Calculations on the WRuO4(100) surface (#113) (7.1 Å film) with PBE yield an electron affinity χ of 5.67 eV.
Calculations on the In2PAs(11-20) surface (#160) (8.5 Å film) with r2SCAN yield an electron affinity χ of 3.88 eV.
Calculations on a nanosheet of GeSb2Se2Te2 with HSE06 (remark: doubtful) yield an electron affinity χ of 5.59 eV.
Calculations on the (110) surface of KH (Fm-3m) (4.0 Å film) with LAK yield an electron affinity χ of 0.72 eV.